DFT results

At the r2SCAN meta-GGA level, NiAg2O2 (C2/m) shows a wavelength (dip in reflectance) of 460 nm and a reflectance (dip in reflectance) of 31 %.

At the r2SCAN meta-GGA level, In2AgCuPd2Zr2 (P-4m2) shows a wavelength (dip in reflectance) of 430 nm and a reflectance (dip in reflectance) of 37 %.

According to r2SCAN+rVV10, Zr2SbSe2 (R-3m) has a wavelength (dip in reflectance) of 400 nm and a reflectance (dip in reflectance) of 30 %.

At the r2SCAN meta-GGA level, Pt2V4CN (P-3m1) shows a wavelength (dip in reflectance) of 720 nm and a reflectance (dip in reflectance) of 60 %.

According to r2SCAN meta-GGA, Zn3Cu4Mg2 (C2/m) has a wavelength (dip in reflectance) of 560 nm and a reflectance (dip in reflectance) of 56 %.

According to r2SCAN meta-GGA, CoSnS (Pmn21) has a wavelength (dip in reflectance) of 720 nm and a reflectance (dip in reflectance) of 48 %.

According to r2SCAN meta-GGA, SnAuTi4C2 (P-6m2) has a wavelength (dip in reflectance) of 480 nm and a reflectance (dip in reflectance) of 45 %.

According to r2SCAN meta-GGA, ZnAg3La (I4mm) has a wavelength (dip in reflectance) of 500 nm and a reflectance (dip in reflectance) of 57 %.

At the r2SCAN meta-GGA level, Ga4ZnRh (I4/mcm) shows a wavelength (dip in reflectance) of 480 nm and a reflectance (dip in reflectance) of 51 %.

At the r2SCAN meta-GGA level, Ga6IrCa (P4/mmm) shows a wavelength (dip in reflectance) of 480 nm and a reflectance (dip in reflectance) of 51 %.

At the r2SCAN meta-GGA level, Au3HfSc2 (Cmmm) shows a wavelength (dip in reflectance) of 470 nm and a reflectance (dip in reflectance) of 28 %.

At the r2SCAN meta-GGA level, GaV6P (Pm-3) shows a wavelength (dip in reflectance) of 420 nm and a reflectance (dip in reflectance) of 57 %.